Simulation summary

Task: estimate the PBEsol+DMFT result for the (0001) surface of FeCo3Ni3 [P63/m] (10.0 Å film).
Answer: maximum long-time d-shell magnetic moment in the paramagnetic phase 2.660 μB and maximum short-time (τ = 0) d-shell moment 2.835 μB